Simulation summary

PET-OMat-S (machine-learned potential) run on Rh2Sn2Sr [I4/mmm] finished: E_f = -0.6 eV/atom
r2SCAN run on In3Lu2Ni3Y [Amm2] finished: E_f = -0.5 eV/atom